First-principles data

Calculations on half-Heusler YPdSb with GGA-PBEsol yield an atomic volume of 23.0 Å3/atom.
Calculations on cubic BeMg<sub>3</sub>S<sub>4</sub> in P-43m with GGA-PBEsol yield a polycrystalline shear modulus in the Voigt-Reuss-Hill approximation of 24.36 GPa, a Young's modulus (Voigt–Reuss–Hill average) of 65.10 GPa, an elastic stiffness coefficient c<sub>11</sub> of 86.27 GPa, an elastic stiffness coefficient c<sub>12</sub> of 56.26 GPa, an elastic stiffness coefficient c<sub>44</sub> of 33.71 GPa and a highest Γ-point phonon frequency of the simulation cell of 478.0 cm⁻¹.
Calculations on LuAlNb2O8 in Cm with GGA-PBEsol yield an average electronic part of the relative permittivity of 4.366 and an orientationally averaged refractive index in the long-wavelength limit of 2.089.
Calculations on rhombohedral CsAcSeTe in R3m (uniaxially strained by -1.6% along [0001]) with HSE yield a minimum optical phonon frequency ω<sub>min</sub> at the Γ point (imaginary modes negative) of 48.19 cm⁻¹.
With r2SCAN+SOC, we obtain for monoclinic BaSr<sub>3</sub>Hg<sub>4</sub>In<sub>4</sub> in Pm a density of states N(E) averaged over approximately E<sub>F</sub> ± 0.4 eV of 0.444 states/eV per atom.
With SevenNet-0 (machine-learned potential), we obtain for monoclinic Au<sub>8</sub>MnCu<sub>3</sub> in C2/m a polycrystalline shear modulus in the Voigt-Reuss-Hill approximation of 18.22 GPa, a Young's modulus (Voigt–Reuss–Hill average) of 52.26 GPa, a highest Γ-point phonon frequency of the simulation cell of 176.3 cm⁻¹, a Poisson's ratio (Voigt–Reuss–Hill average) of 0.434, a longitudinal sound velocity v<sub>l</sub> (polycrystalline) of 3.183 km/s and a transverse acoustic velocity v<sub>T</sub> in polycrystalline form of 1.085 km/s.
With TM, we obtain for trigonal In<sub>2</sub>CH<sub>2</sub> in P-3m1 (remark: doubtful) a hole effective mass (harmonic mean over directions) of 0.254 mₑ.
Calculations on tetragonal Zn<sub>2</sub>SnGeN<sub>4</sub> in I-4 (uniaxially strained by +1% along [001]) with GGA-PBEsol yield an E(ε) − E(0) of 0.500 meV per atom and an axial stress under uniaxial loading (tensile positive) of 1.320 GPa.
Calculations on rhombohedral Y<sub>2</sub>ZnNi<sub>3</sub> in R-3m with PET-OMat-S (machine-learned potential) yield a B<sub>0</sub> of 102 GPa.
Calculations on hexagonal FeTe with GGA-PBEsol yield a minimum optical phonon frequency ω<sub>min</sub> at the Γ point (imaginary modes negative) of 142.1 cm⁻¹.
Calculations on trigonal Sn<sub>3</sub>Ge<sub>2</sub>S<sub>10</sub> in P-3m1 (-2.4% biaxial strain parallel to (0001), zero out-of-plane strain) with LDA yield an E(ε) − E(0) of 14.54 meV per atom and an average in-plane stress (tensile positive) of -4.935 GPa.
Experiment gives Sb2S3 (stibnite, Pnma) a density of 4.5 g/cm³ (specific gravity). Calculations on triclinic Sb<sub>2</sub>S<sub>3</sub> in P-1 with rVV10 yield an a of 6.354 Å, a b-axis lattice constant of 8.731 Å, a unit cell dimension c of 10.60 Å, a density of 3.949 g/cc and a mean nearest-neighbour distance of 2.499 Å.
Calculations on monoclinic InNbO<sub>4</sub> in P2/c with HSE yield a theoretical band-gap energy of 4.87 eV.
Calculations on rhombohedral Ba<sub>3</sub>NiO<sub>4</sub> in R-3c (uniaxially strained by +2.4% along [11-20]) with MACE-MPA-0+D3(BJ) (machine-learned potential) (remark: without LO-TO splitting) yield a highest optical phonon frequency at Γ of 465 cm⁻¹.
With HSE, we obtain for rhombohedral GeC in R3m a theoretical band-gap energy of 2.67 eV.
With DD-r2SCANH, we obtain for Mg2In2O5 in R3m (+3% uniaxial strain along [0001], other dimensions held) a theoretical direct gap E<sub>g</sub>,dir of 4.275 eV.
Calculations on rhombohedral Cd<sub>5</sub>ZnSSe<sub>5</sub> in R3 (+1% equibiaxial strain in (0001)) with rev-vdW-DF2 yield a theoretical direct gap E<sub>g</sub>,dir of 0.606 eV.
With HSE, we obtain for cubic Zr<sub>2</sub>Rh<sub>6</sub>B in Fm-3m a density of states N(E) averaged over approximately E<sub>F</sub> ± 0.2 eV of 0.496 states/eV per atom, a polycrystalline shear modulus in the Voigt-Reuss-Hill approximation of 114.3 GPa, a Young's modulus (Voigt–Reuss–Hill average) of 296.8 GPa, an elastic stiffness coefficient c<sub>11</sub> of 381.0 GPa, an elastic stiffness coefficient c<sub>12</sub> of 176.7 GPa and an elastic stiffness coefficient c<sub>44</sub> of 123.3 GPa.
Calculations on hexagonal YNiSi in P-6m2 with GGA-PBEsol yield a B<sub>0</sub> of 110 GPa.
Calculations on orthorhombic Nb<sub>4</sub>Pt in Fmmm with vdW-DF2 yield a theoretical band-gap energy of 0.00 eV.
Calculations on tetragonal TiNiCuSi<sub>2</sub> in I-4m2 (in the unit cell of ZrNiCuSi<sub>2</sub>) with r²SCAN yield a minimum optical phonon frequency ω<sub>min</sub> at the Γ point (imaginary modes negative) of 138.6 cm⁻¹.
With GGA-PBEsol, we obtain for rhombohedral Si<sub>5</sub>Ge<sub>3</sub>Sn<sub>2</sub> in R3m (at p = 4 GPa) a density of states N(E) averaged over approximately E<sub>F</sub> ± 0.2 eV of 0.090 states/eV per atom.
With TASK, we obtain for rhombohedral YAgOSe in R-3m a hole effective mass (harmonic mean over directions) of 1.050 mₑ.
Calculations on monoclinic In<sub>4</sub>SnO<sub>8</sub> in C2/m with GGA-PBEsol (remark: doubtful) yield an average electronic part of the relative permittivity of 4.630 and an orientationally averaged refractive index in the long-wavelength limit of 2.152.